When monoclinic HgGaAlTe2Se2 in C2 is calculated with r2SCAN meta-GGA (remark: doubtful), the electron effective mass is 0.17 m_e. We ran r²SCAN+D4 on tetragonal CaInAlTe4 in P4/nbm and found that its electron effective mass is 0.22 m_e. We ran vdW-DF-C09 on triclinic YLu3S8 in P1 and found that its electron effective mass is 0.37 m_e. When orthorhombic InGa3AlAs5 in Imm2 is calculated with r2SCAN meta-GGA, the electron effective mass is 0.06 m_e. We ran mBEEF on monoclinic SrCaSn3O8 in Cm and found that its electron effective mass is 0.39 m_e. When cubic Al4P3N in P-43m is calculated with HSE06 hybrid DFT, the electron effective mass is 0.27 m_e. When monoclinic Ca2Sc2O5 in C2/m is calculated with GGA-PBEsol, the electron effective mass is 0.85 m_e. When Al5As4Sb in R3m is calculated with HISS+SOC, the electron effective mass is 0.31 m_e. When triclinic Ca2SiGe3O10 in P-1 is calculated with r2SCAN meta-GGA, the electron effective mass is 0.37 m_e. When ScAlB2N4 in Pm is calculated with AM05, the electron effective mass is 2.05 m_e. We ran DFT-LDA on Be4Br6ICl in P1 and found that its electron effective mass is 0.51 m_e. When trigonal SrCa2P2 in P-3m1 is calculated with MS2, the electron effective mass is 0.74 m_e. We ran optB88-vdW on tetragonal Sr4SbPBr2 in I-4m2 and found that its electron effective mass is 0.19 m_e. When orthorhombic RbH2I in Pmmn is calculated with r²SCAN+D3(BJ), the electron effective mass is 0.48 m_e. We ran GGA-PBEsol on KRbGa2F6 in P1 and found that its electron effective mass is 0.96 m_e. We ran GGA-PBEsol on GaHI in Immm and found that its electron effective mass is 0.29 m_e.